Simulation summary

## tetragonal KNa<sub>2</sub>Ba<sub>2</sub>H<sub>5</sub>Br<sub>2</sub> in #139
HSEsol results
theoretical energy band gap: 4.24 eV